Calculated properties

With rev-vdW-DF2, we obtain for a bilayer of GaSe-type Ga2SSe (Se-Ga-Ga-S from the bottom) on GaS in AbbA AbbA stacking (sites lettered from the bottom, anions in capitals, strained to a common lattice) (remark: not checked against measurements) an electrostatic potential step (vacuum above minus below) of -268.9 mV.
With HSE06-D3(BJ) on r²SCAN+rVV10 geometries, we obtain for a bilayer of GaSe-type GaInS2 (S-In-Ga-S from the bottom) on SnSe2 in AbC AccA stacking (stacking order: bottom → top, anions: uppercase, in-plane lattices: strained to match) (remark: not checked against measurements) an electrostatic potential step (vacuum above minus below) of 351.1 mV.
Calculations on a bilayer of SnSSe (S-Sn-Se from the bottom) midway between AbC AcB and AbC BaC stacking (sites lettered from the bottom, anions in capitals) with optB86b-vdW (remark: not checked against measurements) yield an electrostatic potential step (vacuum above minus below) of 569.4 mV.
With HSE06-D3(BJ) on r²SCAN+rVV10 geometries, we obtain for a bilayer of GaSe-type GaInSe2 (Se-In-Ga-Se from the bottom) on SnSe2 midway between AbC AbbA and AbC BccB stacking (stacking order: bottom → top, anions: uppercase, in-plane lattices: strained to match) (remark: not checked against measurements) an electrostatic potential step (vacuum above minus below) of 301.9 mV.
With HSE06-D3(BJ) on r²SCAN+rVV10 geometries, we obtain for a parallel bilayer of H-WTe2 on ZrS2 in AbC AbA stacking (sites lettered from the bottom, anions in capitals, strained to a common lattice) (remark: not checked against measurements; rough, as the gap is nearly or fully closed) an electrostatic potential step (vacuum above minus below) of 188.9 mV.
With HSE06-D3(BJ) on r²SCAN+rVV10 geometries, we obtain for a parallel bilayer of H-WTe2 on HfS2 in AbC AbA stacking (stacking order: bottom → top, anions: uppercase, in-plane lattices: strained to match) (remark: not checked against measurements; rough, as the gap is nearly or fully closed) an electrostatic potential step (vacuum above minus below) of 92.6 mV.
Calculations on the AbbA BccB-stacked GaSe-type Ga2SSe bilayer, upper layer Se-Ga-Ga-S and lower layer S-Ga-Ga-Se from the bottom (stacking notation starts at the bottom, capitals mark anions) with HSE06-D3(BJ) on r²SCAN+rVV10 geometries (remark: not checked against measurements) yield an electrostatic potential step (vacuum above minus below) of -15.7 mV.
With HSE06-D3(BJ) on r²SCAN+rVV10 geometries, we obtain for a parallel bilayer of GaSe-type AlS on GaS in AbbA AbbA stacking (stacking order: bottom → top, anions: uppercase, in-plane lattices: strained to match) (remark: not checked against measurements) an electrostatic potential step (vacuum above minus below) of 4.7 mV.
Calculations on a bilayer of H-MoSTe (Te-Mo-S from the bottom) on H-MoSTe (S-Mo-Te from the bottom) in AbA BcB stacking (stacking notation starts at the bottom, capitals mark anions) with rev-vdW-DF2 (remark: not checked against measurements) yield an electrostatic potential step (vacuum above minus below) of -21.7 mV, an interlayer shear mode of rigid layers of 16.1 cm-1, an interlayer breathing mode of rigid layers of 27.7 cm-1, a splitting of the top two valence bands at K of 37 meV and a mean electrostatic potential at the upper layer's atoms minus the lower's of -16.8 mV.
With HSE06-D3(BJ) on r²SCAN+rVV10 geometries, we obtain for a CdI2-type CaCl2 bilayer with antiparallel AbC AcB stacking (stacking notation starts at the bottom, capitals mark anions) (remark: not checked against measurements) an electrostatic potential step (vacuum above minus below) of -67.4 mV.
Calculations on ZrSSe (Se-Zr-S upward) on ZrSe2, AbC BaC stacked heterobilayer (stacking order: bottom → top, anions: uppercase, in-plane lattices: strained to match) with optB86b-vdW (remark: not checked against measurements) yield an electrostatic potential step (vacuum above minus below) of -50.5 mV, an interlayer shear mode of rigid layers of 14.3 cm-1 and an interlayer breathing mode of rigid layers of 33.5 cm-1.
With HSE06-D3(BJ) on r²SCAN+rVV10 geometries, we obtain for the AbbA BccB-stacked GaSe-type In2SSe bilayer, upper layer Se-In-In-S and lower layer S-In-In-Se from the bottom (stacking notation starts at the bottom, capitals mark anions) (remark: not checked against measurements) an electrostatic potential step (vacuum above minus below) of -5.7 mV.